Calculated properties

Crystal & Space group & System & Method & Remark & Result \\
\hline
the aqueous cleavage of the Si-N bond of SiH-NH at a corner of the cage Si4(NH)6, whose other corners bear H (a cluster model of silicon nitride) by acid hydrolysis with H3O⁺ & - & 3 further explicit waters, etchant at 1 mol/L, associative path & ωB97M-V/SMD//B3LYP-D4 & this method missed its lab check; the change with temperature is unreliable; rough, as its top isn't a saddle; ωB97M-V's Si-N barriers are far below those from measured etch rates & Gibbs energy of activation at 80 °C taken as the largest increase from the reactants or any preceding minimum 6.3 kJ mol⁻¹; log10 k (Eyring, per bond, k in s⁻¹, 80 °C, 1 M etchant) 11.9; Gibbs energy of activation at 160 °C taken as the largest increase from the reactants or any preceding minimum 19.2 kJ mol⁻¹; log10 k (Eyring, per bond, k in s⁻¹, 160 °C, 1 M etchant) 10.6 \\
fivefold site of GaF3(01-12) & - & reaction Ga(acac)* + 2 F* → Ga vacancy + GaF2(acac)(g) at a top Ga atom (originally bonded to 5 F), A = 2.01 nm² per surface cell & RPBE//r2SCAN+rVV10 & not checked against measurements & desorption energy of the volatile etch product 1.72 eV \\
rock-salt zirconium nitride & - & silver on the zirconium site (AgZr) & PBEsol & not checked against measurements & diagonal component of the isotropic elastic dipole tensor, P_11 = P_22 = P_33 (positive for lattice expansion) 3.9 eV \\
LuRh3C & Pm-3m, #221 & geometry optimized at the r²SCAN level & HSE06 + Boltzmann transport with a constant mean free path & the same calculation in r2SCAN missed its lab check; the mean Hall coefficient's sign depends on the scattering that is assumed & ordinary low-field Hall coefficient R_H at 295 K (negative for electrons) -17.4 ×10⁻¹⁰ m³/C \\